First-principles data

Formula, System, Method, Remark, Stable charge across the gap of Si [e]
near-interface O interstitial in SiO₂/Si(110), "3.2 Å into the amorphous SiO2 from interface 1, bonded to 2 Si at charge 0, bonded to 1 H + 1 Si at charge -2", TASK, one site in one model; shallow levels aren't counted, 0.00
O_i near the interfaces of the HfO₂/SiO₂/Si(110) stack, "3.5 Å into the amorphous HfO2 from interface 3, the second interface of SiO2 with HfO2, bonded to 1 Hf + 1 Si at charge 0, bonded to 2 Hf + 1 Si at charge -2", TASK, one site in one model; shallow levels aren't counted; its depth differs with its charge, -2
O atom substituting the N of an N dangling bond with two Si back-bonds near the interface of Si₃N₄ with Si(001), 0.4 Å from interface 1 on the amorphous Si₃N₄ side, HISS, one site in one model; shallow levels aren't counted, 0.00
B-for-Si substitution near the Si₄O₅N₂/Si(001) interface, distance from interface 1 into the Si: 3.5 Å, HISS, one site in one model; shallow levels aren't counted, -1